First-principles data

Calculations on pyrite-type MgSe2 with r2SCAN meta-GGA yield a density ρ of 4.46 g/cc, a decomposition energy (negative if stable) of -12 meV/atom and a cohesion energy of 3.25 eV/atom. With r2SCAN meta-GGA, we obtain for the (100) surface of InWO4 in P-1 a surface formation energy of 0.0 J/m^2. With r2SCAN meta-GGA, we obtain for TiNi7 in P-6m2 a {0001} Wulff area fraction of 13.3 %. Calculations on PaGe3 in Pm-3m with r2SCAN+rVV10 yield a bulk modulus B of 116 GPa. Calculations on chalcopyrite BeSnP2 with HSE06 hybrid DFT yield a calculated direct gap E_g^dir of 1.74 eV, a calculated E_gap with SO coupling of 1.60 eV, a density ρ of 4.00 g/cc and a decomposition energy (negative if stable) of 14 meV/atom. With r2SCAN meta-GGA, we obtain for CaHf15Ge16 in Cm an E_form of -0.7 eV/atom. With a fit to the RPA's screening (on r2SCAN's bands), we obtain for Cs2Sn2O3 in I2_13 a range-separation parameter μ of 1.18 Å⁻¹. Calculations on the (0 0 1) surface of Co5Pt2 in C2/m with r2SCAN meta-GGA yield a work function φ of 4.5 eV. With HSE06 hybrid DFT, we obtain for HfIn31Sb32 in P-43m a calculated energy band gap of 0.0 eV. With HSE06 hybrid DFT, we obtain for SrGaTaO5 in C2/c a magnetic moment per atom of 0.0 Bohr magnetons per atom. Calculations on ZrVW in Imma with r2SCAN meta-GGA yield a bulk modulus B of 176 GPa. Calculations on a Ge substitutional on Bi in Bi2(SeO3)2(SeO4) in C2/c with the study of a defect (r2SCAN, against HSE06's band edges) yield a ΔH_f of the defect at E_F = E_VBM + E_g/2 in its most favorable growth limit of 2.59 eV. Calculations on aragonite CaCO3 with r2SCAN meta-GGA yield a shear modulus G of 39 GPa and a Young's modulus (Y) of 99 GPa. In experiments on it, the shear modulus is 38.8 GPa (aragonite, isotropic polycrystalline average) and the Young's modulus is 92.6 GPa (aragonite). With r2SCAN meta-GGA, we obtain for a F interstitial in Pd7SnP2 in I4/mmm a F binding energy (one added atom) of 1.20 eV, an effective volume of one added fluorine atom of 5.6 Å3 and a change in the cell's net magnetic moment due to a single fluorine interstitial of 0.00 μ_B. Calculations on the (0 0 1) surface of Sc2PdGe in P2_1/m with r2SCAN meta-GGA yield a surface formation energy of 1.4 J/m^2. With r2SCAN+U, we obtain for Cu7V6O19 in P-1 an average volume per atom of 11 A^3/atom.